DFT results

Compound, Symmetry, Functional, Remark, ω_max(Γ) [1/cm]
TiPtSi, "Pnma, no. 62", PET-MAD-S 1.6 (machine-learned potential), without LO-TO splitting, 429